- α-cristobalite SiO2(101) with 4.9 single silanols per nm², band of the wag of CH2 bonded to C and O (the lower in wavenumber of 2 such; one mode per cell) at the reacting site after the step O-HfCl3* + glycol → O-HfCl2(OCH2CH2OH)* + HCl (earlier: HfCl4 binds at O-H and loses Cl as HCl), 1.6 nm² cell: rev-vdW-DF2 (remark: not checked against measurements; the product may have lower forms) IR intensity per cell with the field normal to the surface 1.0 km/mol